First-principles data

Formula	Symmetry	Case	Theory	Share of antisites at 1000 K by a learned potential's cluster expansion [%]	Ordering energy by a learned potential's cluster expansion [meV per atom]
CaThGe3	P-4m2, tetragonal	pair: Ca Th	PET-MAD, in a cluster expansion on structures that the potential relaxed and DFT didn't	0.0	118